DFT results

K3BiO3 (I-43m, No. 217) by DFT (r2SCAN) -> shear modulus 15.9 GPa, Young's modulus 40.4 GPa, Poisson's ratio 0.27, crystallographic density Dx 4.07 g/cm^3, bulk modulus (K) 29.3 GPa, universal anisotropy factor AU 0.11